Relaxed structures from a DFT study of CO adsorbed on GaN(10-10), with one F on each top Ga and one H on each top N

They can include metastable forms and reference structures, such as a clean host or a free molecule. Learned potentials proposed many of the starting structures, and made any amorphous part.

A slab (CF12Ga48H12N48O), relaxed in r2SCAN+rVV10 with the first 60 atoms held:
122
Lattice="10.8451 0 0 -4.9375 9.0948 0 0 0 29" pbc="T T F"
F 1.775 0.061 5
F 4.566 1.577 5.001
F 7.358 3.093 5.001
F -0.695 4.609 5
F 2.098 6.124 5
F 4.889 7.641 5
H 8.356 1.256 5.646
H 0.303 2.772 5.646
H 3.095 4.287 5.646
H 5.887 5.803 5.646
H -2.166 7.319 5.646
H 0.626 8.835 5.646
Ga 1.409 0.735 6.594
N 8.537 0.923 6.599
Ga 4.201 2.25 6.594
N 0.484 2.439 6.599
Ga 6.993 3.766 6.594
N 3.276 3.954 6.599
Ga -1.06 5.282 6.594
N 6.068 5.47 6.599
Ga 1.732 6.798 6.594
N -1.985 6.986 6.599
Ga 4.524 8.314 6.594
N 0.807 8.502 6.599
Ga 6.811 0.772 7.478
N 3.098 0.953 7.52
Ga -1.242 2.288 7.478
N 5.89 2.469 7.52
Ga 1.55 3.803 7.478
N -2.163 3.984 7.52
Ga 4.343 5.319 7.478
N 0.629 5.5 7.52
Ga -3.711 6.835 7.478
N 3.421 7.016 7.52
Ga -0.918 8.351 7.478
N -4.632 8.532 7.52
Ga 0 0 9.345
N 7.122 0.199 9.311
Ga 2.792 1.516 9.345
N -0.931 1.714 9.311
Ga 5.585 3.031 9.345
N 1.862 3.23 9.311
Ga -2.469 4.547 9.345
N 4.654 4.746 9.312
Ga 0.324 6.063 9.345
N -3.399 6.262 9.311
Ga 3.116 7.579 9.345
N -0.607 7.777 9.311
Ga 5.423 0 10.237
Ga 8.214 1.516 10.238
Ga 0.162 3.032 10.237
Ga 2.954 4.548 10.237
Ga 5.746 6.063 10.238
Ga -2.307 7.579 10.237
N 1.7 0.198 10.264
N 4.492 1.714 10.264
N 7.284 3.23 10.265
N -0.769 4.745 10.264
N 2.023 6.261 10.264
N 4.816 7.777 10.264
Ga 1.396 0.758 12.096
N 8.519 0.955 12.069
Ga 4.188 2.275 12.095
N 0.466 2.471 12.068
Ga 6.98 3.79 12.097
N 3.258 3.987 12.068
Ga -1.073 5.306 12.096
N 6.051 5.503 12.069
Ga 1.719 6.822 12.096
N -2.003 7.018 12.069
Ga 4.511 8.337 12.096
N 0.789 8.534 12.068
Ga 6.818 0.758 12.986
N 3.097 0.956 13.02
Ga -1.234 2.274 12.987
N 5.888 2.472 13.021
Ga 1.558 3.79 12.986
N -2.164 3.987 13.022
Ga 4.35 5.306 12.986
N 0.627 5.503 13.021
Ga -3.703 6.822 12.987
N 3.419 7.019 13.02
Ga -0.911 8.338 12.986
N -4.633 8.535 13.02
N 7.124 0.195 14.81
N -0.928 1.71 14.811
N 1.864 3.227 14.81
N 4.656 4.743 14.81
N -3.397 6.258 14.812
N -0.606 7.774 14.81
Ga -0.007 0.013 14.853
Ga 2.785 1.532 14.852
Ga 5.577 3.047 14.854
Ga -2.476 4.561 14.854
Ga 0.315 6.078 14.853
Ga 3.106 7.594 14.852
N 1.721 0.167 15.725
Ga 8.228 1.492 15.735
N 4.51 1.682 15.731
Ga 0.175 3.008 15.735
N 7.303 3.196 15.731
Ga 2.966 4.526 15.734
N -0.75 4.712 15.731
Ga 5.757 6.043 15.735
N 2.04 6.229 15.731
Ga -2.296 7.558 15.735
N 4.83 7.743 15.725
Ga 0.497 9.073 15.734
H 1.532 0.491 16.679
H 4.329 2.014 16.684
H 7.122 3.528 16.684
H -0.93 5.044 16.684
H 1.86 6.562 16.684
H 4.662 8.078 16.679
F 8.588 0.821 17.331
F 0.541 2.34 17.331
F 3.332 3.857 17.33
F 6.122 5.361 17.328
F -1.922 6.881 17.328
F 0.858 8.402 17.33
O -4.458 8.215 18.465
C -4.204 7.751 19.463
